{"compound": "Si", "system": "Zn-vacancy complex", "method": "HSE06", "complex binding energy for p-type limit, EF = Ev (positive = bound) [eV]": 2.13, "complex binding energy for EF = Ev + Eg/2 (positive = bound) [eV]": 2.11, "complex binding energy for neutral defects (positive = bound) [eV]": 2.37}
{"compound": "bixbyite In2O3", "space_group": "Ia-3", "system": "Mg on In's site next to Mo on In's site", "method": "HSE06", "remark": "the host may rearrange around Mg_In(+1)", "complex binding energy for Fermi level at the host's own trapped hole's level (positive = bound) [eV]": 0.33}